Calculated properties

* hexagonal BaO (barium oxide) (#194), started as wurtzite: PBEsol energy relative to the rock-salt phase 28.18 meV/atom